formula, space group, case, method, remark, result
diamond (carbon), -, "pair made of substitutional oxygen and substitutional beryllium, μ_tot(q = -1) = 1 μB, μ_tot(q = -2) = 0 μB", HSE06 hybrid DFT, such values missed their lab check, "E_rel (q = -1, from the q = -2 geometry) 0.25 eV; Huang-Rhys parameter for charge state -1, from the relaxed geometry of charge state -2 3.4; effective phonon energy ħΩ in charge state -1, along the -1/-2 configuration coordinate 75 meV; E_rel (q = -2, from the q = -1 geometry) 0.22 eV; Huang-Rhys parameter for charge state -2, from the relaxed geometry of charge state -1 3.1; effective phonon energy ħΩ in charge state -2, along the -1/-2 configuration coordinate 69 meV"
a-InGaZnO (In:Ga:Zn = 2:3:1), -, "In atom (with a share of the trapped electrons; neighbours O at 2.18, 2.19, 2.23 and 2.24 Å; nearest metal Ga at 2.69 Å; 3.87 Å from the defect) at an O vacancy holding one H (charge -1; as H on metal; the missing O was bonded to 1 In, 1 Ga and 2 Zn; nearest metals Zn at 1.8 Å, Zn at 1.9 Å, Ga at 2.1 Å, In at 2.4 Å and In at 3.4 Å)", r2SCAN meta-GGA, "not checked against measurements; a learned potential made the glass; metals trap two of the electrons, and in HSE06 such forms are almost never as stable as charge +1; without the cell's charged background, about 0.2 eV higher per unit of positive charge; with the core hole its sign may differ", "In 1s binding energy shift without final-state effects, relative to the In average in the defect-free film -0.15 eV; change in the atom's initial-state In 1s binding energy on introducing the defect -0.52 eV"
"HfO2(-111) (monoclinic, fluorinated, F coverage 18.3 nm⁻²)", -, "Cl atom (bonded to Al, and to Hf of the surface) of intact adsorbed AlMe2Cl, coverage = 0.76/nm2", HSE06 ΔSCF on r²SCAN+rVV10 geometries, "its lab check passed, but had no case like this; the surface is metastable, as it has a lower form; a bond of the surface opens", "Cl 2p3/2 binding energy (referenced to the vacuum level of the adsorbate-free surface, calibrated to one measured line) 205.31 eV"
Ru(dmbd)(CO)3 adsorbed on Al-terminated RuAl(100) precovered with 1.2 dmbd per nm², -, "1.61 nm² cell, dmbd: 2,3-dimethylbutadiene", rev-vdW-DF2, this method missed its lab check on clean surfaces, E_ads (negative if bound) -1.29 eV
amorphous SiO2 with 4.1 OH/nm², -, "band of the Si-O stretch of OH bonded to Si (mixed with the bend of OH bonded to Si; motion of the slab's own bonds; the higher in wavenumber of 2 such; one mode per cell) at the reacting site before the step O-H* + O-SiH3* → (O)2SiH2* + H2 (earlier: SiH3(NiPr2) binds at O-H and loses NiPr2 as HNiPr2), cell area 1.5 nm²", r²SCAN+rVV10, "such values missed their lab check in r2SCAN+rVV10; one small patch, and a learned potential made the glass", vibrational frequency in the harmonic approximation 1052 cm^-1; harmonic wavenumber with deuterium substituted for hydrogen 1018 cm^-1
bixbyite indium oxide, Ia-3, "indium-site technetium, charge +3, spin 1/2, on the In site with 6 O at a mean 2.19 Å, about C2 symmetry, nucleus: O with 4 In at 2.12 to 2.24 Å, 4.2 Å from the atom with the most spin, mean of 2 alike", r²SCAN on HSE06 geometries, in a test radical the isotropic part was over 25% off the all-electron value, "a_iso(¹⁷O) -4.37 MHz; axial component of the ¹⁷O hyperfine tensor, (A∥ − A_iso)/2 -1.62 MHz"
Ta2AlC, P63/mmc, "vacancy-assisted magnesium migration, occupying the Al lattice site, associated with a missing Al atom", r2SCAN meta-GGA, not checked against measurements, solute–vacancy binding energy (positive = attractive) -0.07 eV
cassiterite (tin dioxide), -, "pair made of the hydrogen interstitial and tin-site zinc, charge 0, spin 1/2, about C1 symmetry, nucleus: O with 2 Sn at 2.15 to 2.16 Å and 1 Zn at 2.35 Å, with the most spin", HSE06 hybrid DFT, -, p contribution to the site's PAW-sphere spin magnetisation 0.729 electrons
amorphous phase of InGaZnO4 (270 K/ps quench), -, "O atom (neighbours Ga at 1.80 Å (which has 4 O), Zn at 1.93 Å (4 O), In at 2.25 Å (6 O)), pristine, quenched model 4, 1 eV broadening, energies calibrated against the measured ZnO peak", r²SCAN with half a core hole, not checked against measurements; a learned potential made the glass, peak absorption cross section at the oxygen K edge (1st peak out of 5) 1.04 Mb; O K-edge absorption cross section at the 2nd of 5 peaks 0.89 Mb; σ_abs at the 3rd of 5 O K-edge peaks 0.87 Mb; oxygen K-edge X-ray absorption cross section at peak 4 of 5 0.80 Mb; oxygen K-edge X-ray absorption cross section at peak 5 of 5 0.49 Mb
ZB gallium arsenide, -, "pair made of a missing gallium atom and gallium-site beryllium, spin state with total moment 3 μB for defect charge -1 and 2 μB for defect charge -2, metastable form of the defect at charge -1", r²SCAN + one-dimensional multiphonon theory with HSE06 coupling, "the spin is unsure; the pair isn't bound at some charges; from an extrapolated curve; near or past the s-wave limit, so it only shows fast capture; such values missed their lab check badly, and real capture can be far faster", "σ_p (direct multiphonon, 300 K, q = -2) 4e-13 cm²"
gas-phase dissociative electron attachment e⁻ + FeCpMe(CO)2 → FeCp(CO)2⁻ + CH3, -, -, r²SCAN-D4//ωB97X-D3(BJ), not checked against measurements; the double hybrid and the other functionals disagree, thermodynamic energy threshold E_thr at 0 K 0.34 eV
"rearranged, initially bare m-ZrO2(001) slab with O replaced at an areal density of 2.8 nm⁻² by 2 Cl per O", -, 1.07 nm² surface cell, r²SCAN+rVV10, "a rebuilt layer, which a real surface needn't reach", mean atoms-in-molecules (AIM) charge by Bader partitioning for added Cl with Zr coordination number 2 -0.69 e; mean Cl-Zr bond length for added chlorine bonded to 2 Zr 2.611 Å
bare w-ZnO(10-10), -, "ordered monolayer of the carboxylic acid C13H10O2 (R-COOH → RCOO* + H*, R = biphenyl-4-yl, H* on a surface anion), surface density 2.39 molecules per nm², 2 in each cell", r²SCAN+rVV10 on rev-vdW-DF2 geometries, not checked against measurements, "ΔE_rxn per molecule (vs uncoated surface + gas, negative if favourable) -3.19 eV"
reaction Hf(CH3O)(MeCp)2(NH3)* → Hf(CH3O)(MeCp)2* + NH3* on Hf/N-terminated HfN(100), -, -, harmonic transition-state theory on rev-vdW-DF2, this method missed its lab check on barriers, log10(k_f/s⁻¹) at 200 °C 0.1; log10(k_f/s⁻¹) at 300 °C 2.3; log10(k_f/s⁻¹) at 400 °C 3.8; log10 of the reverse reaction rate per site in s⁻¹ at unit coverages and 300 °C -3.6
CdF2 surface with (111) orientation, -, "reaction Cd* + F* + Si(CH3)3(OCH3)(g) → Cd(OCH3)* + SiF(CH3)3(g) at a top Cd atom (originally bonded to 7 F), 1.50 nm² surface cell", r²SCAN+rVV10, not checked against measurements; a state may be metastable, reaction energy of ligand uptake -0.25 eV
Rh atom dissolved interstitially in amorphous CaMgSi2O6, -, "in the 0 charge state, mean over the most stable site of each cell", r²SCAN+rVV10 on r²SCAN geometries, not checked against measurements; a learned potential made the glass, solution energy with bulk rhodium as the reference state 2.87 eV; formation energy with μ_Rh set to the energy of an isolated Rh atom -2.91 eV
gaseous GeH3(SH), -, name: (sulfanyl)germane, G0W0@ωB97X-D3(BJ)//ωB97X-D3(BJ), -, "ionization energy of occupied level 1, counted from the highest, degenerate levels grouped 9.8 eV; ionization energy of occupied level 2, counted from the highest, degenerate levels grouped 11.6 eV; ionization energy of occupied level 3, counted from the highest, degenerate levels grouped 12.6 eV; ionization energy of occupied level 4, counted from the highest, degenerate levels grouped 12.9 eV; ionization energy of occupied level 5, counted from the highest, degenerate levels grouped 14.4 eV; ionization energy of occupied level 6, counted from the highest, degenerate levels grouped 18.6 eV"
gas-phase oxidative-addition pathway from CuI + H2O to CuH(OH)I, -, -, ωB97X-D3(BJ), "a species has a lower, rearranged form; a species is a high-lying triplet, not what would really form", partial charge on the product's copper atom (Hirshfeld scheme) 0.46 e
non-crystalline In-Ga oxide of metal composition In:Ga = 1:2, -, "O atom (bonded to 2 Ga; to 3 Ga without the defect; 2.69 Å from the defect) at an O vacancy holding two H (charge 0; as two H on metals; the missing O was bonded to 3 Ga; nearest metals Ga at 1.9 Å, Ga at 2.3 Å, Ga at 2.7 Å, Ga at 3.0 Å and Ga at 3.3 Å)", r2SCAN meta-GGA, "such values missed their lab check; a learned potential made the glass; includes a lasting rearrangement of the glass; the sign means little, as η is near 1", ¹⁷O C_Q 4.13 MHz; quadrupolar asymmetry 0.97
a-InGaZnO (In:Ga:Zn = 1:1:2), -, O atom (of those within 4 Å) whose 1s level changes most at an O vacancy (charge +2), r2SCAN meta-GGA, such values missed their lab check; a learned potential made the glass; some sites aren't minima in HSE06; most sites include a lasting rearrangement of the glass, site-averaged magnitude of C_Q for ¹⁷O (35 sites) 3.37 MHz; smallest absolute ¹⁷O quadrupole coupling constant C_Q among 35 sites 1.57 MHz; highest absolute value of C_Q(¹⁷O) across 35 sites 6.44 MHz; standard deviation (1σ) of the magnitude of the ¹⁷O quadrupolar coupling constant C_Q over 35 sites 1.29 MHz; 3-site mean of the magnitude of C_Q = eQV_zz/h for O-17 bound to 1 Ga and 2 Zn 4.49 MHz; 5-site mean of the magnitude of C_Q = eQV_zz/h for O-17 bound to 1 Ga and 3 Zn 2.58 MHz
a-InGaZnO (In:Ga:Zn = 2:1:1), -, "O atom (bonded to 1 In and 2 Ga; 3.25 Å from the defect) at an O vacancy with one H 2.1 Å away (charge -1; as H on metal; the missing O was bonded to 2 In and 1 Ga; the metals nearest to the vacant site are Ga at 1.5 Å, In at 1.7 Å, In at 2.3 Å, Ga at 3.8 Å and In at 3.9 Å)", r2SCAN meta-GGA, "not checked against measurements; a learned potential made the glass; metals trap two of the electrons, and in HSE06 such forms are almost never as stable as charge +1; without the cell's charged background, about 0.2 eV higher per unit of positive charge; with the core hole its sign may differ", "O 1s binding energy shift without final-state effects, relative to the O average in the defect-free film -0.44 eV; change in the atom's initial-state O 1s binding energy on introducing the defect -0.11 eV"
aqueous cleavage of the Si-O bond of Si(OSiH3)2(O⁻)-OSiH3 (a cluster model of SiO2 in an alkali) by acid hydrolysis with H3O⁺, -, "1 M etchant, 3 more waters treated explicitly, associative channel", LC-ωPBE-D3(BJ)/SMD//B3LYP-D4, this method missed its lab check; the change with temperature is unreliable, lg(k/s⁻¹) per bond from Eyring theory at 80 °C and c(etchant) = 1 mol/L 2.6; lg(k/s⁻¹) per bond from Eyring theory at 160 °C and c(etchant) = 1 mol/L 4.1
O interstitial in amorphous Ga-Zn-O (Ga:Zn = 1:1), -, "relative to (1/2)O2 with E_F at the CB minimum, site whose relaxed q = 0 state is a peroxy group, bonds in Å: first O to Ga 1.93 and Zn 2.02, second O to Zn 1.96 and 1.96", DD-PBE0, "a learned potential made the glass; not checked against measurements, and a related check on crystals missed; one site in one model; may include the glass's own relaxation", defect formation energy E^f[X^q] for q = 0 1.37 eV; defect formation energy E^f[X^q] for q = -2 -2.52 eV
zirconium diboride (ZrB2), P6/mmm, zirconium-site silicon, optB86b-vdW on r²SCAN geometries, not checked against measurements; may not be converged with the cell's size, "Si impurity formation energy, referenced to bulk Si and bulk Zr 6.03 eV"
F-covered Ta(110) (3.3 F atoms per nm² on the terrace), -, "etch step *TaOF + *F → TaOF2(g) (the Ta is an adatom, and takes F from the terrace), 1.23 nm² surface cell", RPBE//r²SCAN+rVV10, not checked against measurements; its electronic state is in doubt, "ΔE_r for forming the adsorbed products, before they desorb 0.96 eV"
interstitial C near the interface of SiO2 on 4H-SiC(11-20), -, "2.5 Å into the amorphous SiO2 from interface 2, bonded to 2 O + 1 Si at charge +2, bonded to 2 O + 1 Si at charge -2", HISS, one site in one model; includes a wider rearrangement of the stack; its rebonding leaves an atom further out short of a bond; the defect moves or rebonds away from this site; not converged with the cell's size; the same calculation in HSE06 missed its lab check, effective Hubbard correlation energy U of the defect at charge +1 1.53 eV
amorphous In-Ga-Zn oxide (In:Ga:Zn = 1:2:1), -, "Zn atom (bonded to 4 O; 3.48 Å from the defect) at interstitial H (charge -1; as H on metal; nearest metals Zn at 1.6 Å, Zn at 1.8 Å, Zn at 2.9 Å, In at 3.3 Å and Ga at 3.5 Å)", LAK on r²SCAN geometries, such values missed their lab check; a learned potential made the glass; usually not the lowest form at this charge; includes a lasting rearrangement of the glass, ⁶⁷Zn quadrupolar coupling constant C_Q 21.8 MHz
reaction Ti(N(CH3)2)2Cl2* + SiI3* → Ti(N(CH3)2)2Cl* + SiClI3* on Si/Ti-terminated C54-TiSi2(131) (axes a < b < c), -, -, harmonic transition-state theory on RPBE//rev-vdW-DF2, "close to its periodic image, so may depend on the cell's size; the barrier may be far too high, as the top wasn't joined to the reactant; no saddle, as the path falls straight to the products; a reactant or product has no intact minimum", "log10 of the forward rate constant in s⁻¹ at 200 °C, per site at unit coverages -2.0; log10 of the forward rate constant in s⁻¹ at 300 °C, per site at unit coverages 0.7; log10 of the forward rate constant in s⁻¹ at 400 °C, per site at unit coverages 2.6"
Pd-for-W substitution in amorphous W50Si20N30, -, site-averaged, r2SCAN meta-GGA, not checked against measurements; a learned potential made the glass; only 2 sites gave a value; sites were chosen for an easy hop of the host's atom, E_m into a neighbouring V_W 0.70 eV
layered hexagonal (held flat) GaN with Zn on 8.33% of the cation sites and Hf on 8.33% of the cation sites, -, "clamped to the wurtzite phase's (0001) plane at -2% biaxial strain, one quasi-random Ga40Zn4Hf4N48 cell", DFT (PBEsol), not checked against measurements, lattice parameter a 3.159 Å; unit-cell parameter c 5.290 Å
dissociation of [Mn(HSO4)(H2O)5]⁺ into [Mn(SO4)(H2O)5] and H⁺ in aqueous solution, -, "ligand, in any protonation state: sulfate", r²SCAN-D4/SMD//B3LYP-D4 with 12 explicit outer waters, the same calculation in ωB97M-V/SMD missed its lab check; the method's mean absolute error on like measurements is 2.6 log units, pKa value at 25 °C -0.7
perovskite BaZrO3 with 1 Bi for Ba and 1 Li for Ba in 8 formula units, -, "lowest arrangement found, stress-free, space group P4mm, pseudocubic axes a ≤ b ≤ c", r²SCAN+rVV10, not checked against measurements; includes local shifts around the defects, site-averaged Zr polar displacement δ_a 0.000 Å; mean Zr polar displacement along the b axis 0.000 Å; site-averaged Zr polar displacement δ_c 0.101 Å